Computed values

Compound  Case  Theory  Remark  Result
the gas-phase dissociation AlCl2(OMe) → AlCl(OMe) + Cl  -  ωB97M-V//ωB97X-D3(BJ)  not checked against measurements  bond dissociation energy at 0 K 5.11 eV
bare Cu(111)  bis(cyclopentadienyl)ruthenium adsorbed on a full inhibitor layer of pyridine (bound by pyridine → C5H4N* + ½ H2; 4.7 per nm²), 1.48 nm² cell  optB88-vdW//r2SCAN+rVV10  not checked against measurements  energy of molecular adsorption, with negative values meaning bound -0.71 eV
Ru(PF₃)_ad → Ru_ad + PF₃_ad on P/Ru(0001) (5.9 preadsorbed P atoms/nm²)  in-plane cell area 1.02 nm²  optB88-vdW//rev-vdW-DF2  this method puts whole depositions too far uphill; the surface itself rearranges; an adsorbed state may be short-lived  reaction energy with each species adsorbed separately 0.25 eV
aqueous cleavage of the Sn-O bond of Sn(OH)3-OZn(OH)(H2O)2 (a cluster model of an oxide of In, Ga, Zn or Sn, such as IGZO or ITO) by H3PO4  microsolvated by 3 extra waters, 1 mol/L etchant, metal binds the entering ligand first  LC-ωPBE-D3(BJ)/SMD//B3LYP-D4  this method missed its lab check; in ωB97M-V/SMD it lies below a neighboring minimum, so is no barrier from that side; includes the metal's uptake of water; the metal may hold too few waters; forms with a further bridge, which can be much lower, were left out  Gibbs free energy change from the isolated reactants to the second transition state (hydrogen transfer) at 25 °C -115.4 kJ mol⁻¹